Calculated properties

Calculations on a neutral vacancy on the In sublattice (V_In) in InGaSSe (R3m, no. 160) (28 atoms per supercell) with PBE+D3(BJ) (remark: doubtful: the moment doesn't fit the electron count, so bands are partly filled on this k-mesh) yield a net spin moment of the cell of 0.778 μB and a largest spin moment on one atom of 0.095 μB.

Calculations on the CoCuAl2 (110) surface (P4/mmm, no. 123) (10.2 Å thick film) with r²SCAN (remark: doubtful) yield a work function of 4.7 eV.

Calculations on N substituting for O (next to 1 Cu) in Cu2ScAlO4 (P-3m1) (1 in 16) with GGA-PBEsol yield a net spin moment of the cell of 1 μB and a largest spin moment on one atom of 0.172 μB.

Calculations on the Hf2Zr2CN3 (11-20) surface (P-3m1, no. 164) (7.9 Å thick film) with DFT-LDA yield a density of states within about 0.2 eV of the Fermi level of 0.554 states/eV per atom.